Calculated properties

Formula & Symmetry & Case & Functional & Remark & Result \\
\hline
CdZn₃Se₃Te & P3m1, No. 156 & - & PET-OMat-S (machine-learned potential) & - & formation energy -0.58 eV atom⁻¹ \\
AgIrS₂ & R-3m, No. 166 & constrained to the NaIrS₂ lattice & HSE06 hybrid DFT & - & mean nearest-neighbour (NN) spacing 2.513 Å; mean distance d_avg of the 6 nearest atoms from the Ag site 2.858 Å \\
rhombohedral perovskite BiAlO₃ & - & - & r2SCAN meta-GGA & - & volume per atom 11.1 Å^3/atom \\
wolframite-type MgWO4 & P2/c & - & r2SCAN meta-GGA & - & shortest O nearest-neighbour distance 1.790 Å; distance from oxygen to the furthest atom in its first coordination sphere 2.139 Å \\
Mg3HgS4 & P-43m & -1.5% uniaxial strain along [001] & DFT-LDA & - & strain energy 0.455 meV/atom; uniaxial stress (tension positive) -0.386 GPa \\
AgY₂AsTe₂ & I-4m2, No. 119 & constrained to the AgIn₂AsTe₂ lattice & DFT (PBEsol) & - & lowest zone-centre optic mode frequency (negative when imaginary) -33.66 cm⁻¹ \\
LiCdPTe4 & I-4 & -0.8% uniaxial strain along [110] & DFT (PBEsol) & - & volume per atom 32.2 Å^3/atom \\
InAl₂SbAs₂ & P3m1, No. 156 & - & r2SCAN meta-GGA & - & bulk modulus K 62 GPa \\
Cs2K2GaI5 & C2 & - & DFT (PBEsol) & - & formation energy -1.39 eV atom⁻¹ \\
BaO₃ & Aea2, No. 41 & pressurized to 5 GPa & PBE0+SOC & - & volume per atom 15.5 Å^3/atom \\
nickel monogermanide & Pm-3m, No. 221 & - & r2SCAN meta-GGA & - & lattice parameter a 2.936 Å; crystal density 8.619 g/cm^3; mean nearest-neighbour (NN) spacing 2.542 Å; average distance between Ge and its 8 nearest neighbours 2.542 Å \\
Ca2CdAsSb & Cmc21 & - & HISS+SOC & - & calculated VBM–CBM gap 1.45 eV \\
BaSr₅Ga₆ & Cm, No. 8 & - & DFT (PBEsol) & - & aggregate shear-wave velocity V_S 1.926 km/s; Debye temperature from elastic constants 197.3 K \\
titanium disulphide & P6₃mc, No. 186 & +2.4% (0001) biaxial strain & HSE06+D3(BJ) & - & calculated E_g^dir 1.041 eV; strain energy 13.04 meV/atom; average in-plane normal stress (+ tensile, − compressive) 4.435 GPa \\
Y4Se3O4 & Amm2 & - & DFT (PBEsol) & doubtful: the k-mesh, or the interpolation on it, may be too coarse & calculated E_g^dir 1.022 eV \\
CsAgMgTe2 & I-4m2 & +3% uniaxial strain along [100] & DFT (PBEsol) & - & strain energy 3.933 meV/atom; uniaxial stress (tension positive) 1.312 GPa \\